Calculated properties

At the LDA level, NaNbSeS in P-6m2 shows a shear modulus (Hill average) of 51.65 GPa, a Young's modulus (Hill average) of 128.0 GPa, an elastic constant C11 of 167.4 GPa, an elastic constant C12 of 49.26 GPa and an elastic constant C13 of 42.38 GPa.

At the LDA level, a film, in (100) orientation, of Pt<sub>2</sub>GeSi (about 7 Å thick ({110} on the underlying tetragonal axes), with Zr for the outermost Ge) shows a computed band gap of 0.00 eV.

At the revPBE level, a substitutional Zn impurity (Zn<sub>Pd</sub>) in face-centered cubic Pd (1 in 27) (remark: doubtful) shows a density of states within about 0.4 eV of the Fermi level of 1.389 states/eV per atom.

At the WC level, a neutral Te-on-Sb antisite (Te<sub>Sb</sub>) in SbTe<sub>2</sub> in P-3m1 (27-atom cell) shows a density of states within about 0.4 eV of the Fermi level of 0.512 states/eV per atom.

At the PBE level, a neutral native Se interstitial (Se<sub>i</sub>) in Zn<sub>3</sub>SeTe<sub>2</sub> in P3m1 (24-atom cell, from the pure elements) shows a defect formation energy of 1.60 eV.

At the MEAM (force field) level, FeCo2Ni in P4/mmm shows an elastic constant C44 of 157.8 GPa.

According to PBEsol, a film, in (010) orientation, of Cd<sub>2</sub>SnO<sub>4</sub> (about 10 Å thick, with Ge for the outermost Cd) has a mean distance to the nearest neighbour of 2.066 Å and a height between the outermost atoms of 8.681 Å.

According to PBE, a (1 0 0)-oriented Hf<sub>5</sub>ZrN<sub>6</sub> surface in C2/m (4.8 Å film) has a work function of 3.71 eV.

According to PBE0@PBE, a (1 1 0)-oriented zincblende SiGe surface in F-43m (6.0 Å film, hydrogen-capped) has an electron affinity of 2.56 eV.

According to PBEsol, a Pt-on-Rh substitution (Pt<sub>Rh</sub>) in C15 CaRh<sub>2</sub> (1 in 16) has a density of states within about 0.4 eV of the Fermi level of 1.012 states/eV per atom.

At the PBE level, Sn substituting for Bi in Al5Sb4Bi in I-4m2 (1 in 5) shows a computed widest gap near the Fermi level of 0.866 eV and a computed gap between filled and empty levels of 0.000 eV.

According to LDA, a (11-20)-oriented PbCdTe<sub>2</sub> surface in R-3m (8.8 Å film) has an ionization potential of 4.90 eV.